Computed values

cubic CsCaI3
functional: r2SCAN+rVV10
magnetic moment per atom: 0.00 Bohr magnetons per atom

rhombohedral K4HgAs2 (#166)
functional: an independent-particle absorption spectrum (r2SCAN+rVV10, shifted to HSE06's gap)
ion-clamped dielectric constant within the independent-particle approximation (IPA): 5.54
polarization-dependent absorption edge shift: 0.16 eV
double refraction for 1310 nm light: 0.825
1310 nm refractive index: 2.42
calculated blueshift of the optical absorption onset from the electronic band gap: 0.66 eV

tetragonal LiTiAl2 (#139)
functional: DFT (r2SCAN)
magnetic moment per atom: 0.00 Bohr magnetons per atom

cubic Sc3SnB (#221)
functional: r2SCAN+rVV10
bandwidth of hyperbolic dispersion: 0.00 eV
CIE 1976 a,b chroma: 5
CIELAB L*: 73
a* value: 1
CIE 1976 colour parameter b*: -4
lowest of the three principal plasma energies: 1.61 eV